Q: What does harmonic transition-state theory on rev-vdW-DF2 give for the reaction Ti(NH3)CpCl2* → Ti(HCl)(NH2)CpCl* on N/Ti-terminated TiN(100) (remark: this method missed its lab check on barriers; only an estimate, as no saddle converged)?
A: The log10 of the rate constant of the forward reaction in s⁻¹ at 200 °C is -13.5, the log10 of the rate constant of the forward reaction in s⁻¹ at 300 °C is -8.7 and the log10 of the rate constant of the forward reaction in s⁻¹ at 400 °C is -5.3.